With LAK on r2SCAN geometries, we obtain for GaAs:Zr (F-43m, [Zr] = 1.4×10²¹ cm⁻³, 6.25% of the Ga sublattice) (periodic dopants in charge state q = 0, undoped lattice parameters from r2SCAN, w/o SOC) (remark: not checked against measurements) a centroid of the lowest minority-spin Zr d-derived conduction-band level above the VBM of 2.43 eV, a bottom edge of the lowest Zr d level (minority spin) in the CB relative to the VBM of 1.86 eV, a maximum energy of the lowest minority-spin Zr d-like conduction-band resonance above E$_{VBM}$ of 3.29 eV, a percent occupancy of the lowest minority-spin Zr d resonant level in the conduction band of 0.0 % and a zirconium share of the lowest minority-spin Zr d band in the conduction band of 42 %.